First-principles data

## rhombohedral Ag$_2$Hg$_6$BiSbO$_{12}$ (space group R$\bar{3}$, #148)
r2SCAN+D3(BJ) results
remark: doubtful: it includes the strain energy of another functional's geometry
ΔH$_{mix}$ relative to AgHg$_3$SbO$_6$ (R$\bar{3}$c) and AgHg$_3$BiO$_6$ (R$\bar{3}$c): 1.356 meV/atom